Calculated properties

Crystal, Symmetry, Functional, Remark, Mixing enthalpy with respect to Cm Al5InP6 and Cm Al5InAs6 [meV/atom]
Al5InAs3P3, P1, DFT-PBE, doubtful: it includes the strain energy of another functional's geometry, 3.363